Simulation summary

| Crystal | Case | Theory | Remark | Result |
|---|---|---|---|---|
| the aqueous cleavage of the Si-H bond of SiH(SiH3)2-H (a cluster model of silicon) by HF2⁻ | 1 further explicit water, etchant at 1 mol/L, associative path | ωB97M-V/C-PCM//B3LYP-D4 | this method missed its lab check; B3LYP-D4 and ωB97M-V disagree, so the saddle may be misplaced; with so few waters the separated reactants lie too high, so the etchant seems too reactive | overall free-energy barrier ΔG‡ (25 °C, largest climb from the reactants or any earlier minimum) 87.1 kJ/mol; lg(k/s⁻¹) per bond from Eyring theory at 25 °C and c(etchant) = 1 mol/L -2.5 |
| aqueous cleavage of the Si-O bond of SiF3-OB(OH)3⁻ (a cluster model of borosilicate glass) by water (helped by H3PO4) | with 3 extra explicit water molecules and 1 M etchant, via an associative route | LC-ωPBE-D3(BJ)/SMD//B3LYP-D4 | this method missed its lab check | overall free-energy barrier ΔG‡ (25 °C, largest climb from the reactants or any earlier minimum) 27.9 kJ/mol; lg(k/s⁻¹) per bond from Eyring theory at 25 °C and c(etchant) = 1 mol/L 7.9 |
| the aqueous cleavage of the Si-O bond of Si(CH3)(OH)2-OSiH3 (a cluster model of a low-k organosilicate) by water | 3 further explicit waters, in pure water, associative path | DLPNO-CCSD(T)/CBS//B3LYP-D4 plus ωB97M-V/SMD solvation | this method missed its lab check | overall free-energy barrier ΔG‡ (25 °C, largest climb from the reactants or any earlier minimum) 117.7 kJ/mol; log10(k_Eyring/s⁻¹) per bond at 25 °C in pure water -7.8 |
| Ge–H bond cleavage in the germanium cluster model GeH(GeH₃)₂-H by HF₂⁻ in aqueous solution | with 6 extra water molecules treated explicitly, 1 mol L⁻¹ etchant, direct pathway involving no adduct | r2SCAN-D4/SMD//B3LYP-D4 | this method missed its lab check; ωB97M-V's barriers for Ge and SiGe are far above those from measured etch rates | overall free-energy barrier ΔG‡ (25 °C, largest climb from the reactants or any earlier minimum) 126.4 kJ/mol; lg(k/s⁻¹) per bond from Eyring theory at 25 °C and c(etchant) = 1 mol/L -9.4 |
| the aqueous oxidation of the Si-H bond of Si-H on the dimer of a nine-atom cage cut from Si(100) and capped with H (a cluster model of silicon) by HO2⁻ | 3 further explicit waters, etchant at 1 mol/L, multistep oxidation | PBE0-D3(BJ)/SMD//B3LYP-D4 | this method missed its lab check | overall free-energy barrier ΔG‡ (25 °C, largest climb from the reactants or any earlier minimum) 68.9 kJ/mol; lg(k/s⁻¹) per bond from Eyring theory at 25 °C and c(etchant) = 1 mol/L 0.7 |
| rupture of the Ge–Cl bond on acid (H₃O⁺) hydrolysis of Ge(OH)₃-Cl in water | 3 extra explicit H2O, [etchant] = 1 M, associative alternative to the lowest pathway found | PBE0-D3(BJ)/SMD//B3LYP-D4 | this method missed its lab check; probably too high, as the hydronium must stay beside the bond | overall free-energy barrier ΔG‡ (25 °C, largest climb from the reactants or any earlier minimum) 79.4 kJ/mol |
| the aqueous oxidation of the Si-Si bond of SiHF2-SiH3 (a cluster model of silicon) by peracetic acid | 3 further explicit waters, etchant at 1 mol/L, multistep oxidation | ωB97M-V/SMD//B3LYP-D4 | this method missed its lab check | overall free-energy barrier ΔG‡ (25 °C, largest climb from the reactants or any earlier minimum) 57.2 kJ/mol; lg(k/s⁻¹) per bond from Eyring theory at 25 °C and c(etchant) = 1 mol/L 2.8; Eyring log(k2/M⁻¹ s⁻¹) per bond at 25 °C and infinite dilution 2.8 |
| aqueous reaction in which HF breaks the Ge-Ge bond of the Ge model cluster GeH₂(OH)-GeH₃ | 3 additional explicit water molecules, 1 M etchant, direct pathway without an adduct, not the lowest path found | PBE0-D3(BJ)/SMD//B3LYP-D4 | this method missed its lab check; ωB97M-V's barriers for Ge and SiGe are far above those from measured etch rates | overall free-energy barrier ΔG‡ (25 °C, largest climb from the reactants or any earlier minimum) 141.0 kJ/mol |
| acidic Si–N hydrolysis (cluster: Si(NH₂)₃-NHCH₃, model for: SiCN, etchant: aq. H₃O⁺) | with 3 extra explicit water molecules and 1 M etchant, via an associative route | LC-ωPBE-D3(BJ)/SMD//B3LYP-D4 | this method missed its lab check; probably overstates the barrier, as another protonated group would leave first; ωB97M-V's Si-N barriers are far below those from measured etch rates | overall free-energy barrier ΔG‡ (25 °C, largest climb from the reactants or any earlier minimum) 45.6 kJ/mol; lg(k/s⁻¹) per bond from Eyring theory at 25 °C and c(etchant) = 1 mol/L 4.8 |
| Ge–O bond cleavage in Ge(OGeH₃)(OH)₂-OGeH₃ (a cluster model of GeO₂) by HF in aqueous solution | with 3 extra explicit water molecules and 1 M etchant, via an associative route | LC-ωPBE-D3(BJ)/SMD//B3LYP-D4 | this method missed its lab check | overall free-energy barrier ΔG‡ (25 °C, largest climb from the reactants or any earlier minimum) 46.0 kJ/mol; lg(k/s⁻¹) per bond from Eyring theory at 25 °C and c(etchant) = 1 mol/L 4.7 |
| the aqueous cleavage of the Ge-H bond of Ge(SiH3)2(OH)-H (a cluster model of SiGe) by OH⁻ | 3 further explicit waters, etchant at 1 mol/L, associative path | ωB97M-V/C-PCM//B3LYP-D4 | this method missed its lab check; rough, as its top isn't a saddle; ωB97M-V's barriers for Ge and SiGe are far above those from measured etch rates | overall free-energy barrier ΔG‡ (25 °C, largest climb from the reactants or any earlier minimum) 90.2 kJ/mol; lg(k/s⁻¹) per bond from Eyring theory at 25 °C and c(etchant) = 1 mol/L -3.0 |
| aqueous cleavage of the Si-Si bond of SiH2(OH)-SiH2CH3 (a cluster model of carbon-doped silicon) by HF | with 3 extra explicit water molecules and 1 M etchant, via an associative route | r2SCAN-D4/SMD//B3LYP-D4 | this method missed its lab check | overall free-energy barrier ΔG‡ (25 °C, largest climb from the reactants or any earlier minimum) 97.3 kJ/mol; lg(k/s⁻¹) per bond from Eyring theory at 25 °C and c(etchant) = 1 mol/L -4.3 |
| the aqueous cleavage of the Si-Si bond of SiH2(OH)-SiH2PH2 (a cluster model of phosphorus-doped silicon) by HF2⁻ | 3 further explicit waters, etchant at 1 mol/L, associative path | r2SCAN-D4/SMD//B3LYP-D4 | this method missed its lab check | overall free-energy barrier ΔG‡ (25 °C, largest climb from the reactants or any earlier minimum) 65.4 kJ/mol; lg(k/s⁻¹) per bond from Eyring theory at 25 °C and c(etchant) = 1 mol/L 1.3 |
| cleavage of the Si-N bond in Si(NH₂)₃-N(SiH₃)₂ (Si3N4 cluster model) by aqueous F⁻ in the presence of NH₄⁺ | 3 additional explicit water molecules, 1 M preassociated etchant, alternative associative pathway, not the lowest path found | ωB97M-V/C-PCM//B3LYP-D4 | this method missed its lab check; ωB97M-V's Si-N barriers are far below those from measured etch rates | overall free-energy barrier ΔG‡ (25 °C, largest climb from the reactants or any earlier minimum) 89.0 kJ/mol |
| hydrolysis of the Ge-H bond of Ge(SiH₃)F₂-H (SiGe cluster model) in water | model with 3 extra explicit waters, reacting associatively in pure water | DLPNO-CCSD(T)/CBS//B3LYP-D4 plus ωB97M-V/SMD solvation | this method missed its lab check; ωB97M-V's barriers for Ge and SiGe are far above those from measured etch rates | overall free-energy barrier ΔG‡ (25 °C, largest climb from the reactants or any earlier minimum) 134.0 kJ/mol; log10(k_Eyring/s⁻¹) per bond at 25 °C in pure water -10.7 |
| aqueous cleavage of the Si-O bond of Si(OH)3-OCH3 (a cluster model of deposited SiO2) by water | model with 3 extra explicit waters, reacting associatively in pure water | ωB97M-V/C-PCM//B3LYP-D4 | this method missed its lab check | overall free-energy barrier ΔG‡ (25 °C, largest climb from the reactants or any earlier minimum) 97.8 kJ/mol; log10(k_Eyring/s⁻¹) per bond at 25 °C in pure water -4.3 |
| acidic Ta–O hydrolysis (cluster: TaO(OH)₂-OTaO(OH)₂, model for: Ta₂O₅, etchant: aq. H₃O⁺) | 3 additional explicit water molecules, 1 M etchant, hydrolysis | LC-ωPBE-D3(BJ)/SMD//B3LYP-D4 | this method missed its lab check; the metal has fewer neighbors than in many solids, so may react far more easily than its film; the metal may hold too few waters; ωB97M-V's barriers on metals are below measured ones; forms with a further bridge, which can be much lower, were left out | overall free-energy barrier ΔG‡ (25 °C, largest climb from the reactants or any earlier minimum) 78.2 kJ/mol; lg(k/s⁻¹) per bond from Eyring theory at 25 °C and c(etchant) = 1 mol/L -0.9 |
| oxidation of the Si–Si bond in the silicon cluster model SiH₂(OH)-SiH₂SiH₃ by HO₂⁻ in aqueous solution | 3 more waters included explicitly, 1 mol dm⁻³ etchant, oxidation proceeds stepwise | ωB97M-V/SMD//B3LYP-D4 | this method missed its lab check | overall free-energy barrier ΔG‡ (25 °C, largest climb from the reactants or any earlier minimum) 23.8 kJ/mol; lg(k/s⁻¹) per bond from Eyring theory at 25 °C and c(etchant) = 1 mol/L 8.6; Eyring log(k2/M⁻¹ s⁻¹) per bond at 25 °C and infinite dilution 9.9 |
| aqueous cleavage of the Si-Si bond of Si(SiH3)(NH2)(OH)-SiH3 (a cluster model of silicon with nitrogen) by water | model with 3 extra explicit waters, reacting associatively in pure water | ωB97M-V/SMD//B3LYP-D4 | this method missed its lab check | overall free-energy barrier ΔG‡ (25 °C, largest climb from the reactants or any earlier minimum) 72.7 kJ/mol; log10(k_Eyring/s⁻¹) per bond at 25 °C in pure water 0.1 |
| oxidation of the Si–H bond in Si(OH)₃-H by peracetic acid in aqueous solution | 3 more waters included explicitly, 1 mol dm⁻³ etchant, oxidation proceeds stepwise | ωB97M-V/C-PCM//B3LYP-D4 | this method missed its lab check; probably too high, as this functional overestimates saddles with a long O-O bond | overall free-energy barrier ΔG‡ (25 °C, largest climb from the reactants or any earlier minimum) 111.2 kJ/mol; lg(k/s⁻¹) per bond from Eyring theory at 25 °C and c(etchant) = 1 mol/L -6.7 |
| hydrolysis of the Si-H bond of Si(GeH₃)(OH)₂-H (SiGe cluster model) in water | model with 3 extra explicit waters, reacting associatively in pure water | PBE0-D3(BJ)/SMD//B3LYP-D4 | this method missed its lab check | overall free-energy barrier ΔG‡ (25 °C, largest climb from the reactants or any earlier minimum) 87.9 kJ/mol; log10(k_Eyring/s⁻¹) per bond at 25 °C in pure water -2.6 |
| aqueous cleavage of the Si-N bond of Si(SiH3)(NH2)2-NHSiH3 (a cluster model of silicon-rich nitride) by HF with H3O⁺ | 3 additional explicit water molecules, 1 M preassociated etchant, alternative associative pathway, not the lowest path found | LC-ωPBE-D3(BJ)/SMD//B3LYP-D4 | this method missed its lab check; ωB97M-V's Si-N barriers are far below those from measured etch rates | overall free-energy barrier ΔG‡ (25 °C, largest climb from the reactants or any earlier minimum) 35.2 kJ/mol |
| aqueous etch step in which OH⁻ breaks the Si-N bond of SiF₂-NH in silicon nitride modeled as the ring cluster SiF₂NH(SiH₂NH)₂ | 3 extra explicit H2O, [etchant] = 1 M, associative alternative to the lowest pathway found | r2SCAN-D4/SMD//B3LYP-D4 | this method missed its lab check; ωB97M-V's Si-N barriers are far below those from measured etch rates | overall free-energy barrier ΔG‡ (25 °C, largest climb from the reactants or any earlier minimum) 49.4 kJ/mol |
| the aqueous cleavage of the Ge-N bond of Ge(OH)3-NH2 (a cluster model of the oxidised surface of a nitride of Ge) by water | 3 further explicit waters, in pure water, associative path | PBE0-D3(BJ)/SMD//B3LYP-D4 | this method missed its lab check | overall free-energy barrier ΔG‡ (25 °C, largest climb from the reactants or any earlier minimum) 37.5 kJ/mol; log10(k_Eyring/s⁻¹) per bond at 25 °C in pure water 6.2 |